Within DFT-r2SCAN, AlSb (F-43m) at 6.25% C occupancy of the Sb site (1.1×10²¹ C atoms per cm³) (periodic neutral dopants, pristine r2SCAN+rVV10 cell) (remark: not checked against measurements) is found to have an average relative change in lattice parameter for an unconstrained cell of -1.762 %, a linear lattice strain per unit dopant concentration of -16.46 Å³ and a calculated lattice-strain contribution to the doping-induced band gap change of -0.073 eV.

Gd on Ge's site in tetragonal GeO2 (with the pure elements as reservoirs) was studied in r2SCAN with HSE06 band edges (remark: the guest's 4f shell is frozen; not checked against measurements), where its E_form (EF at midgap) equals -0.97 eV and its ground-state defect charge for EF − EV = Eg/2 equals -1 e.